Simulation summary

In2SSe, two-dimensional crystal | GGA-PBEsol | lowest Γ-point phonon frequency excluding acoustic modes (imaginary reported as negative) 70.82 cm⁻¹
Mn2Sb2Yb (P-3m1), biaxially strained by -2% in the (0001) plane | GGA-PBEsol (remark: doubtful) | density of states within about 0.2 eV of the Fermi energy 0.377 states/eV per atom
BaSrHf2S6 (P-6m2) | PET-OMAD-S (machine-learned potential) (remark: without LO-TO splitting) | highest phonon wavenumber at q = 0 (without LO–TO splitting) 366 cm⁻¹
beta-silicon carbide | DFT-LDA (remark: doubtful: it includes the strain energy of another functional's geometry) | ΔEf -0.3 eV atom⁻¹; vs measured: formation enthalpy = -65.3 kJ/mol (cubic, beta, 298.15 K)